Simulation summary

At the PBEsol level, CsUF6 in R-3 shows an arithmetic mean of the Voigt and Reuss shear moduli of 5.65 GPa, a VRH Young's modulus of 14.08 GPa, an elastic constant C$_{11}$ of 22.56 GPa, an elastic constant C$_{12}$ of 5.53 GPa, an elastic constant C$_{13}$ of 2.14 GPa and an elastic constant C$_{33}$ of 19.02 GPa.
At the SevenNet-l3i5+D3(BJ) (machine-learned potential) level, TiSnZrS3Se3 in R3 shows an arithmetic mean of the Voigt and Reuss shear moduli of 20.19 GPa, a VRH Young's modulus of 51.30 GPa, an elastic constant C$_{11}$ of 100.7 GPa, an elastic constant C$_{12}$ of 35.08 GPa, an elastic constant C$_{13}$ of 16.47 GPa and an elastic constant C$_{33}$ of 39.70 GPa.
At the PET-OMAD-S (machine-learned potential) level, PbMg2Se2Te in P3m1 shows an arithmetic mean of the Voigt and Reuss shear moduli of 28.37 GPa, a VRH Young's modulus of 72.25 GPa, an elastic constant C$_{11}$ of 85.48 GPa, an elastic constant C$_{12}$ of 33.89 GPa, an elastic constant C$_{13}$ of 37.59 GPa and an elastic constant C$_{33}$ of 89.02 GPa.
At the SevenNet-l3i5 (machine-learned potential) level, MgGeTeO6 in P312 (on the lattice of CdGeTeO6) shows an arithmetic mean of the Voigt and Reuss shear moduli of 37.19 GPa, a VRH Young's modulus of 94.97 GPa, an elastic constant C$_{11}$ of 208.3 GPa, an elastic constant C$_{12}$ of 81.34 GPa, an elastic constant C$_{13}$ of 11.27 GPa and an elastic constant C$_{33}$ of 93.33 GPa.
At the PET-OMat-S (machine-learned potential) level, Ir$_{8}$Cu in I4/mmm shows an arithmetic mean of the Voigt and Reuss shear moduli of 158.4 GPa, a VRH Young's modulus of 404.1 GPa, an elastic constant C$_{11}$ of 511.9 GPa, an elastic constant C$_{12}$ of 181.2 GPa, an elastic constant C$_{13}$ of 207.0 GPa and an elastic constant C$_{33}$ of 488.2 GPa.
At the MACE-MPA-0 (machine-learned potential) level, Ni5Au2Sb in I4/mmm shows an arithmetic mean of the Voigt and Reuss shear moduli of 51.43 GPa, a VRH Young's modulus of 139.2 GPa, an elastic constant C$_{11}$ of 210.3 GPa, an elastic constant C$_{12}$ of 128.6 GPa, an elastic constant C$_{13}$ of 139.3 GPa and an elastic constant C$_{33}$ of 191.1 GPa.
According to MACE-MPA-0 (machine-learned potential), Cu$_{3}$BiS$_{4}$ in P$\bar{4}$3m has an arithmetic mean of the Voigt and Reuss shear moduli of 11.99 GPa, a VRH Young's modulus of 33.68 GPa, an elastic constant C$_{11}$ of 69.60 GPa, an elastic constant C$_{12}$ of 53.09 GPa, an elastic constant C$_{44}$ of 15.40 GPa and a Hill-averaged Poisson ratio of 0.404.
At the PET-MAD-S 1.6+D3(BJ) (machine-learned potential) level, CsNaLiSb in P21/m shows an arithmetic mean of the Voigt and Reuss shear moduli of 7.29 GPa, a VRH Young's modulus of 18.28 GPa, a Hill-averaged Poisson ratio of 0.254, a longitudinal sound velocity v$_{l}$ (polycrystalline) of 2.609 km s⁻¹, an isotropic aggregate V$_{S}$ of 1.498 km s⁻¹ and a θ$_{D}$^el of 149.5 K.
At the PET-OMat-S (machine-learned potential) level, TiRuO3 in R-3m shows an arithmetic mean of the Voigt and Reuss shear moduli of 19.44 GPa, a VRH Young's modulus of 56.21 GPa, an elastic constant C$_{11}$ of 194.8 GPa, an elastic constant C$_{12}$ of 139.6 GPa, an elastic constant C$_{13}$ of 202.0 GPa and an elastic constant C$_{33}$ of 298.0 GPa.
At the MACE-MPA-0 (machine-learned potential) level, Mn$_{2}$Fe$_{3}$Ni$_{5}$ in P4/mmm shows an arithmetic mean of the Voigt and Reuss shear moduli of 77.72 GPa, a VRH Young's modulus of 195.9 GPa, an elastic constant C$_{11}$ of 236.0 GPa, an elastic constant C$_{12}$ of 25.90 GPa, an elastic constant C$_{13}$ of 122.4 GPa and an elastic constant C$_{33}$ of 261.8 GPa.
According to PET-OMat-S (machine-learned potential), Cr$_{3}$Pt$_{13}$ in Amm2 (remark: not the ground state) has an arithmetic mean of the Voigt and Reuss shear moduli of 77.83 GPa, a VRH Young's modulus of 207.4 GPa, a Hill-averaged Poisson ratio of 0.333, a longitudinal sound velocity v$_{l}$ (polycrystalline) of 4.092 km s⁻¹, an isotropic aggregate V$_{S}$ of 2.050 km s⁻¹ and a θ$_{D}$^el of 277.1 K.
According to PET-OMat-S (machine-learned potential), Hf$_{2}$InSi$_{2}$ in Immm has an arithmetic mean of the Voigt and Reuss shear moduli of 53.40 GPa, a VRH Young's modulus of 138.9 GPa, a Hill-averaged Poisson ratio of 0.300, a longitudinal sound velocity v$_{l}$ (polycrystalline) of 4.444 km s⁻¹, an isotropic aggregate V$_{S}$ of 2.375 km s⁻¹ and a θ$_{D}$^el of 298.5 K.
According to PET-OMat-S (machine-learned potential), PdNi$_{2}$AuIn$_{2}$ in Cmmm has an arithmetic mean of the Voigt and Reuss shear moduli of 34.78 GPa, a VRH Young's modulus of 93.99 GPa, a Hill-averaged Poisson ratio of 0.351, a longitudinal sound velocity v$_{l}$ (polycrystalline) of 3.930 km s⁻¹, an isotropic aggregate V$_{S}$ of 1.881 km s⁻¹ and a θ$_{D}$^el of 238.9 K.
According to EAM (force field), Pt2Cu4Al in C2/m (remark: doubtful: it relaxed to a cell whose proportions differ from the given one's by over 8%) has an arithmetic mean of the Voigt and Reuss shear moduli of 33.75 GPa, a VRH Young's modulus of 93.18 GPa, a Hill-averaged Poisson ratio of 0.380, a longitudinal sound velocity v$_{l}$ (polycrystalline) of 3.753 km s⁻¹, an isotropic aggregate V$_{S}$ of 1.649 km s⁻¹ and a θ$_{D}$^el of 236.8 K.
According to MACE-MPA-0 (machine-learned potential), V8CrMo in C2/m has an arithmetic mean of the Voigt and Reuss shear moduli of 46.90 GPa, a VRH Young's modulus of 130.9 GPa, a Hill-averaged Poisson ratio of 0.396, a longitudinal sound velocity v$_{l}$ (polycrystalline) of 6.281 km s⁻¹, an isotropic aggregate V$_{S}$ of 2.607 km s⁻¹ and a θ$_{D}$^el of 370.0 K.
At the PET-OMat-S (machine-learned potential) level, Ti$_{2}$Pt$_{2}$In in P4/mbm shows an arithmetic mean of the Voigt and Reuss shear moduli of 55.35 GPa, a VRH Young's modulus of 147.8 GPa, an elastic constant C$_{11}$ of 219.0 GPa, an elastic constant C$_{12}$ of 135.4 GPa, an elastic constant C$_{13}$ of 116.8 GPa and an elastic constant C$_{33}$ of 184.6 GPa.
According to MACE-MPA-0 (machine-learned potential), Pd$_{9}$Ni$_{2}$Te in P4/mmm has an arithmetic mean of the Voigt and Reuss shear moduli of 43.07 GPa, a VRH Young's modulus of 117.6 GPa, an elastic constant C$_{11}$ of 187.5 GPa, an elastic constant C$_{12}$ of 121.0 GPa, an elastic constant C$_{13}$ of 129.2 GPa and an elastic constant C$_{33}$ of 171.8 GPa.
According to PBEsol, Cd3Hg2Se4Te in Imm2 has an arithmetic mean of the Voigt and Reuss shear moduli of 14.58 GPa, a VRH Young's modulus of 39.77 GPa, a Hill-averaged Poisson ratio of 0.364, a longitudinal sound velocity v$_{l}$ (polycrystalline) of 3.204 km s⁻¹, an isotropic aggregate V$_{S}$ of 1.481 km s⁻¹ and a θ$_{D}$^el of 160.7 K.
At the SevenNet-0 (machine-learned potential) level, Ni$_{2}$AgCu$_{2}$In in P3m1 shows an arithmetic mean of the Voigt and Reuss shear moduli of 20.31 GPa, a VRH Young's modulus of 57.90 GPa, an elastic constant C$_{11}$ of 181.2 GPa, an elastic constant C$_{12}$ of 115.8 GPa, an elastic constant C$_{13}$ of 93.33 GPa and an elastic constant C$_{33}$ of 194.9 GPa.
At the HISS level, LaNiO$_{2}$ in P4/mmm (remark: doubtful) shows an arithmetic mean of the Voigt and Reuss shear moduli of 69.76 GPa, a VRH Young's modulus of 182.9 GPa, an elastic constant C$_{11}$ of 319.5 GPa, an elastic constant C$_{12}$ of 135.4 GPa, an elastic constant C$_{13}$ of 69.35 GPa and an elastic constant C$_{33}$ of 277.3 GPa.
According to PET-OMat-S (machine-learned potential), CaCo$_{3}$SiGe$_{3}$O$_{12}$ in R$\bar{3}$ has an arithmetic mean of the Voigt and Reuss shear moduli of 111.8 GPa, a VRH Young's modulus of 281.4 GPa, an elastic constant C$_{11}$ of 345.6 GPa, an elastic constant C$_{12}$ of 122.3 GPa, an elastic constant C$_{13}$ of 113.3 GPa and an elastic constant C$_{33}$ of 359.7 GPa.
According to PBEsol, InAlPAs in P3m1 (on the lattice of InAlPSb) has an arithmetic mean of the Voigt and Reuss shear moduli of 31.64 GPa, a VRH Young's modulus of 74.82 GPa, an elastic constant C$_{11}$ of 85.37 GPa, an elastic constant C$_{12}$ of 21.55 GPa, an elastic constant C$_{13}$ of 11.02 GPa and an elastic constant C$_{33}$ of 95.22 GPa.
According to PET-OMat-S (machine-learned potential), BaMoSbO$_{6}$ in P312 has an arithmetic mean of the Voigt and Reuss shear moduli of 31.22 GPa, a VRH Young's modulus of 83.38 GPa, an elastic constant C$_{11}$ of 173.2 GPa, an elastic constant C$_{12}$ of 107.2 GPa, an elastic constant C$_{13}$ of 42.36 GPa and an elastic constant C$_{33}$ of 95.85 GPa.
At the PBEsol level, BaScAgTe$_{3}$ in Cmcm shows an arithmetic mean of the Voigt and Reuss shear moduli of 22.74 GPa, a VRH Young's modulus of 57.93 GPa, a Hill-averaged Poisson ratio of 0.274, a longitudinal sound velocity v$_{l}$ (polycrystalline) of 3.389 km s⁻¹ and an isotropic aggregate V$_{S}$ of 1.891 km s⁻¹.